TaPd(001) surface (P4/nmm) by DFT (r2SCAN) → surface energy 1.95 J/m²
MgNi6Si4 (P-6m2), (20-21) surface, no spin by DFT (r2SCAN) → surface energy 1.49 J/m²
Sr2BeP2(130) surface (Cmc2_1) by DFT (r2SCAN) → surface energy 0.68 J/m²
Zr4Cd2O(31-1) surface (C2/m) by DFT (r2SCAN) → surface energy 1.52 J/m²
YRuO4(010) surface (Pc) by DFT (r2SCAN) → surface energy 1.24 J/m²
MgZn3O4 (Pmn21), (110) surface by DFT (r2SCAN) → surface energy 1.18 J/m²
SrPbCl2F2(103) surface (P4mm) by DFT (r2SCAN) → surface energy 0.42 J/m²
Pd6Au5Bi(011) surface (Immm) by RPBE → surface energy 0.85 J/m²
Zr5Ge4 (P63/mcm), (0001) surface by DFT (r2SCAN) → surface energy 1.58 J/m²
AuSb(100) surface (Fm-3m) by r2SCAN+rVV10 → surface energy 0.68 J/m²
Ba3MoN3(10-11) surface (R-3) by DFT (r2SCAN) → surface energy 0.55 J/m²
Hf3ZnO(150) surface (Cmcm) by DFT (r2SCAN) → surface energy 1.83 J/m²
PtCuIn4 (P4/mmm), (001) surface by DFT (r2SCAN) → surface energy 1.02 J/m²
MnOCl (P21/m), (001) surface by r2SCAN+rVV10 → surface energy 0.12 J/m²
MnFeGa(11-23) surface (P6_3/mmc) by DFT (r2SCAN) → surface energy 1.68 J/m²
FePd8(110) surface (I4/mmm) by DFT (r2SCAN) → surface energy 1.67 J/m²